Simulation summary

We ran HSE06 ΔSCF on r2SCAN geometries on an O atom (neighbours Ga at 1.90 Å (which has 5 O), Ga at 2.04 Å (5 O), In at 2.12 Å (6 O), In at 2.30 Å (6 O)) in InGaZnO4 (amorphous, quench rate = 270 K/ps) (pristine, quenched model 7) (remark: not checked against measurements; a learned potential made the glass) and found that its O 1s BE shift vs. mean O BE of the defect-free film is 0.02 eV.
We ran DFT (PBEsol) on the band of the C-C stretch of CH3 bonded to C (mixed with the rock of CH3 bonded to C; 2 modes per cell) at the reacting site after the step O-H* + Mo(NtBu)2(NMe2)2 → O-Mo(NtBu)2(NMe2)* + HNMe2 on hydroxylated α-cristobalite SiO2(101) (single silanols, 4.9 OH/nm²) (slab model with a cell area of 1.6 nm²) (remark: such values missed their lab check in r2SCAN+rVV10; the product may have lower forms) and found that its intensity-weighted centroid of the harmonic frequencies is 803 1/cm.
We ran DFT (r2SCAN) on Cu solute at the (11-21)[1-100] STGB in hcp Ru (areal solute density 1.19 atoms/nm²) (remark: this method missed its lab check) and found that its energy change on moving the solute from its most stable bulk Ru site to the most stable segregation site (negative if bound) is -0.54 eV.